Computed values

Task: estimate the a collision-limit estimate on PBE0-D3(BJ) result for the gas-phase reaction Ge(SiCl3)Cl3 → GeCl3 + SiCl3 (remark: not checked against measurements).
Answer: upper-bound log10 k(p→∞) at 200 °C, with k in s⁻¹ -10.3, upper-bound log10 k(p→∞) at 300 °C, with k in s⁻¹ -5.0 and upper-bound log10 k(p→∞) at 400 °C, with k in s⁻¹ -1.3

Q: What does a collision-limit estimate on r2SCAN-D4//PBE0-D3(BJ) give for the gas-phase reaction AlCl(OiPr)2 → Al(OiPr)2 + Cl (remark: not checked against measurements)?
A: The upper-bound log10 k(p→∞) at 200 °C, with k in s⁻¹ is -36.7, the upper-bound log10 k(p→∞) at 300 °C, with k in s⁻¹ is -27.2 and the upper-bound log10 k(p→∞) at 400 °C, with k in s⁻¹ is -20.6.

Task: estimate the a collision-limit estimate on ωB97M-V//PBE0-D3(BJ) result for the gas-phase reaction Ni(PF3)4 → Ni(PF3)3 + PF3 (remark: not checked against measurements).
Answer: upper-bound log10 k(p→∞) at 200 °C, with k in s⁻¹ 6.0, upper-bound log10 k(p→∞) at 300 °C, with k in s⁻¹ 8.7 and upper-bound log10 k(p→∞) at 400 °C, with k in s⁻¹ 10.6

Task: estimate the a collision-limit estimate on ωB97M-V//PBE0-D3(BJ) result for the gas-phase reaction Cu(MeCp)2 → Cu(MeCp) + MeCp (remark: not checked against measurements).
Answer: upper-bound log10 k(p→∞) at 200 °C, with k in s⁻¹ -1.6, upper-bound log10 k(p→∞) at 300 °C, with k in s⁻¹ 2.1 and upper-bound log10 k(p→∞) at 400 °C, with k in s⁻¹ 4.6

Q: What does a collision-limit estimate on ωB97M(2)//PBE0-D3(BJ) give for the gas-phase reaction BiF2 → BiF + F (remark: not checked against measurements; spin-orbit coupling is treated only roughly)?
A: The upper-bound log10 k(p→∞) at 200 °C, with k in s⁻¹ is -24.6, the upper-bound log10 k(p→∞) at 300 °C, with k in s⁻¹ is -17.6 and the upper-bound log10 k(p→∞) at 400 °C, with k in s⁻¹ is -12.7.

Task: estimate the a collision-limit estimate on CCSD(T)//PBE0-D3(BJ) result for the gas-phase reaction CH2F2 → CHF2 + H (remark: not checked against measurements).
Answer: upper-bound log10 k(p→∞) at 200 °C, with k in s⁻¹ -29.8, upper-bound log10 k(p→∞) at 300 °C, with k in s⁻¹ -21.6 and upper-bound log10 k(p→∞) at 400 °C, with k in s⁻¹ -15.8

Q: What does a collision-limit estimate on r2SCAN-D4//PBE0-D3(BJ) give for the gas-phase reaction [ZnH(vinyl)]2 → 2 ZnH(vinyl) (remark: not checked against measurements)?
A: The upper-bound log10 k(p→∞) at 200 °C, with k in s⁻¹ is 12.4.

Task: estimate the a collision-limit estimate on CCSD(T)//PBE0-D3(BJ) result for the gas-phase reaction GaF3(CO) → GaF3 + CO (remark: not checked against measurements).
Answer: upper-bound log10 k(p→∞) at 200 °C, with k in s⁻¹ 11.4, upper-bound log10 k(p→∞) at 300 °C, with k in s⁻¹ 12.3 and upper-bound log10 k(p→∞) at 400 °C, with k in s⁻¹ 12.9

Task: estimate the a collision-limit estimate on ωB97M(2)//PBE0-D3(BJ) result for the gas-phase reaction SeH(SiH3) → SeH + SiH3 (remark: not checked against measurements).
Answer: upper-bound log10 k(p→∞) at 200 °C, with k in s⁻¹ -18.6, upper-bound log10 k(p→∞) at 300 °C, with k in s⁻¹ -12.4 and upper-bound log10 k(p→∞) at 400 °C, with k in s⁻¹ -8.1

Q: What does a collision-limit estimate on ωB97M-V//PBE0-D3(BJ) give for the gas-phase reaction HfCp2(OEt)2 → HfCp2(OEt) + OEt (remark: not checked against measurements)?
A: The upper-bound log10 k(p→∞) at 200 °C, with k in s⁻¹ is -25.1, the upper-bound log10 k(p→∞) at 300 °C, with k in s⁻¹ is -17.1 and the upper-bound log10 k(p→∞) at 400 °C, with k in s⁻¹ is -11.4.

Q: What does a collision-limit estimate on PBE0-D3(BJ) give for the gas-phase reaction GaMe2(OiPr) → GaMe2 + OiPr (remark: not checked against measurements)?
A: The upper-bound log10 k(p→∞) at 200 °C, with k in s⁻¹ is -23.3, the upper-bound log10 k(p→∞) at 300 °C, with k in s⁻¹ is -15.8 and the upper-bound log10 k(p→∞) at 400 °C, with k in s⁻¹ is -10.6.

Task: estimate the a collision-limit estimate on ωB97M-V//PBE0-D3(BJ) result for the gas-phase reaction Bi(iBu)Cl2 → BiCl2 + iBu (remark: not checked against measurements).
Answer: upper-bound log10 k(p→∞) at 200 °C, with k in s⁻¹ -2.7, upper-bound log10 k(p→∞) at 300 °C, with k in s⁻¹ 1.3 and upper-bound log10 k(p→∞) at 400 °C, with k in s⁻¹ 4.1

Task: estimate the a collision-limit estimate on ωB97M(2)//PBE0-D3(BJ) result for the gas-phase reaction SbMe2(OH) → SbMe2 + OH (remark: not checked against measurements).
Answer: upper-bound log10 k(p→∞) at 200 °C, with k in s⁻¹ -21.3, upper-bound log10 k(p→∞) at 300 °C, with k in s⁻¹ -14.6 and upper-bound log10 k(p→∞) at 400 °C, with k in s⁻¹ -9.8

Task: estimate the a collision-limit estimate on ωB97M-V//PBE0-D3(BJ) result for the gas-phase reaction SnMe3(acac) → SnMe2(acac) + Me (acac: acetylacetonato) (remark: not checked against measurements).
Answer: upper-bound log10 k(p→∞) at 200 °C, with k in s⁻¹ -12.6, upper-bound log10 k(p→∞) at 300 °C, with k in s⁻¹ -7.2 and upper-bound log10 k(p→∞) at 400 °C, with k in s⁻¹ -3.4

Task: estimate the a collision-limit estimate on CCSD(T)//PBE0-D3(BJ) result for the gas-phase reaction ReCp(CO)2(NCMe) → ReCp(CO)2 + MeCN (NCMe: acetonitrile) (remark: not checked against measurements).
Answer: upper-bound log10 k(p→∞) at 200 °C, with k in s⁻¹ -1.3, upper-bound log10 k(p→∞) at 300 °C, with k in s⁻¹ 2.0 and upper-bound log10 k(p→∞) at 400 °C, with k in s⁻¹ 4.3

Q: What does a collision-limit estimate on PBE0-D3(BJ) give for the gas-phase reaction NbO(NH2)3 → NbO(NH2)2 + NH2 (remark: not checked against measurements)?
A: The upper-bound log10 k(p→∞) at 200 °C, with k in s⁻¹ is -24.3, the upper-bound log10 k(p→∞) at 300 °C, with k in s⁻¹ is -17.0 and the upper-bound log10 k(p→∞) at 400 °C, with k in s⁻¹ is -11.9.